Calculated properties

compound & case & theory & frozen-ion piezoelectric constant e33 [C m⁻²] & e33 − e33^(0), with e33^(0) the clamped-ion term [C m⁻²] & clamped-ion elastic constant C33 [GPa] \\
\hline
Mg-W co-doped wurtzite GaN with 25% Mg and 8.33% W on the cation sites & 0 GPa, Ga32Mg12W4N48 quasirandom supercell, single configuration, one polar domain & r2SCAN+rVV10 & -0.77 & 1.80 & 400 \\
ZrO2 (polar orthorhombic Pca2₁) doped with Sc on 6.25% of the cation sublattice and charge-balanced by vacancies on 1.56% of O sites & (111) film with εxx = εyy = 0% in the film plane, one quasirandom Zr30Sc2O63 supercell, monodomain, index 1 for the long axis, index 3 for the polarization direction relative to fluorite & r2SCAN+rVV10 & 0.62 & -1.98 & 420 \\
Ca-Hf co-doped wurtzite AlN with 16.7% Ca and 16.7% Hf on the cation sites & (0001) film, biaxial strain ε = +2%, one Al32Ca8Hf8N48 quasirandom cell, no domain walls & r2SCAN+rVV10 & -0.39 & 2.63 & 352 \\
polar o-HfO2 with 6.25% of the cations replaced by Sn & (001) film with εxx = εyy = +2% in the film plane, one quasirandom Hf30Sn2O64 supercell, monodomain, index 1 for the long axis, index 3 for the polarization direction relative to fluorite & r2SCAN+rVV10 & 0.55 & -2.90 & 435 \\
polar o-HfO2 with 12.5% of the cations replaced by Ce & (001) film with εxx = εyy = +2% in the film plane, one quasirandom Hf28Ce4O64 supercell, monodomain, index 1 for the long axis, index 3 for the polarization direction relative to fluorite & r2SCAN+rVV10 & 0.57 & -2.86 & 415 \\
wurtzite GaN with B on 16.7% of the cation sites & (0001) film at +3% biaxial strain, one quasi-random Ga40B8N48 cell, single domain & r2SCAN+rVV10 & -0.75 & 1.85 & 481 \\
polar o-Hf0.5Zr0.5O2 with 6.25% of the cations replaced by Sn & σ = 0, Hf15Zr15Sn2O64 SQS (one configuration), monodomain, direction 1 = longest axis, direction 3 = +P defined from the fluorite structure & r2SCAN+rVV10 & 0.62 & -2.42 & 438 \\
polar Pca2₁ phase of HfO2 with 6.25 cat.% Y and 6.25 cat.% Nb & σ = 0, Hf28Y2Nb2O64 SQS (one configuration), monodomain, direction 1 = longest axis, direction 3 = +P defined from the fluorite structure & r2SCAN+rVV10 & 0.63 & -2.08 & 448 \\
Zn-Si co-doped wurtzite GaN with 4.17% Zn and 4.17% Si on the cation sites & 0 GPa, Ga44Zn2Si2N48 quasirandom supercell, single configuration, one polar domain & r2SCAN+rVV10 & -0.86 & 1.65 & 471 \\
noncentrosymmetric orthorhombic Pca2₁ polymorph of Hf0.5Zr0.5O2 & (011) film with εxx = εyy = +1% in the film plane, one quasirandom Hf16Zr16O64 supercell, monodomain, index 1 for the long axis, index 3 for the polarization direction relative to fluorite & r2SCAN+rVV10 & 0.63 & -2.21 & 427 \\
wurtzite AlN with Be on 8.33% of the cation sites and O on 8.33% of the anion sites & stress-free, one quasi-random Al44Be4N44O4 cell, single domain & r2SCAN+rVV10 & -0.42 & 2.02 & 473 \\
Pca2_1 HfO2:(Y,Gd) with 3.12% Y and 3.12% Gd on the cation sublattice and 1.56% charge-compensating V_O on the O sublattice & σ = 0, Hf30YGdO63 SQS (one configuration), monodomain, direction 1 = longest axis, direction 3 = +P defined from the fluorite structure & r2SCAN+rVV10 & 0.58 & -1.98 & 442 \\
Mg-Hf co-doped wurtzite Al0.75Sc0.25N with 8.33% Mg and 8.33% Hf on the cation sites & 0 GPa, Al28Sc12Hf4Mg4N48 quasirandom supercell, single configuration, one polar domain & r2SCAN+rVV10 & -0.47 & 3.20 & 355 \\
Ca-Hf co-doped wurtzite AlN with 8.33% Ca and 8.33% Hf on the cation sites & (0001) film, biaxial strain ε = +3%, one Al40Ca4Hf4N48 quasirandom cell, no domain walls & r2SCAN+rVV10 & -0.29 & 2.81 & 377 \\
polar orthorhombic (Pca21) HfO2 with Y on 6.25% of the cation sites and compensating vacancies on 1.56% of the O sites & (111) film at +2% biaxial strain, one quasi-random Hf30Y2O63 cell, single domain, axis 1 the long one and 3 along the polarization as counted from fluorite & r2SCAN+rVV10 & 0.55 & -1.93 & 426 \\
polar Pca2₁ phase of ZrO2 with 3.12 cat.% La and 3.12 cat.% Ta & σ = 0, Zr30LaTaO64 SQS (one configuration), monodomain, direction 1 = longest axis, direction 3 = +P defined from the fluorite structure & r2SCAN+rVV10 & 0.66 & -2.48 & 419 \\